Computed values

Task: estimate the r2SCAN+rVV10 result for the reaction SiHCl3(g) → SiHCl2* + Cl* (dissociative adsorption) at two top atoms that face each other across a trough (bare Si and bare Si) on otherwise H-passivated Si(110) surface (1.25 nm² supercell).
Answer: r(Si-Si), bond formed, in the product geometry 2.37 Å and Cl-Si bond length of the newly formed bond in the product 2.09 Å